crystal & symmetry & functional & magnetic moment per atom [μB per atom] \\
\hline
TlGdMo2O8 & P-3m1 & r²SCAN & 0.58 \\